cubic In1 Nb6 W1 (Pm-3) by r2SCAN → imaginary part of the interband dielectric function at 3 eV 17, imaginary part of the interband dielectric function at 5 eV 11
monoclinic Hf3 N1 Zn1 (C2/m) by r2SCAN → imaginary part of the interband dielectric function at 3 eV 15, imaginary part of the interband dielectric function at 5 eV 7.1